{"formula": "Al6Re", "sg": "Cmcm", "xc": "PBEsol + defect scattering theory", "remark": "not checked against measurements; this defect holds the excess only above a site fraction of about 3e-09 at 400 °C; only the initial slope, as a whole at.% may add far less", "residual resistivity per at.% of excess Re (dilute limit, with Re on Al's site as the compensating defect, at the 8f Al site) [μΩ cm]": 101}
{"formula": "bare buckled-dimer Si(100), p(2×2) cell, following hydrogen adsorption to 3.4 × 10¹⁴ cm⁻²", "case": "removal of one surface atom as SiH4(g), simulation cell with a 1.18 nm² cross-section parallel to the surface", "xc": "rev-vdW-DF2//r2SCAN+rVV10", "remark": "not checked against measurements; an upper bound", "energy cost of removal at the easiest site found, with any ligands abstracted from the surface [eV]": 5.16}
{"formula": "amorphous InGaZnO4", "case": "Zn atom (neighbours O at 1.89, 1.99, 2.01 and 2.02 Å; nearest metal Zn at 2.86 Å; 6.54 Å from the defect) at an O vacancy holding one H (charge 0; as H on metal; the missing O was bonded to 2 In and 1 Ga; nearest metals Ga at 2.1 Å, Ga at 2.3 Å, In at 2.5 Å, In at 2.7 Å and In at 3.4 Å)", "xc": "r²SCAN", "remark": "not checked against measurements; a learned potential made the glass; it may ionize in a larger cell; the isotropic part lacks core polarization; this form is never the stable one in HSE06", "a_iso(⁶⁷Zn) [MHz]": 32.3, "⁶⁷Zn hyperfine coupling A_xx (smallest-magnitude principal value) [MHz]": 31.4, "⁶⁷Zn hyperfine tensor eigenvalue of second-largest magnitude [MHz]": 31.7, "largest-magnitude principal component of the zinc-67 hyperfine interaction [MHz]": 33.9}
{"formula": "the gas-phase dissociation Ni(OH)(acac) → Ni(acac) + OH", "case": "acac: acetylacetonato", "xc": "ωB97M-V//ωB97X-D3(BJ)", "remark": "not checked against measurements", "BDE at 0 K [eV]": 3.54}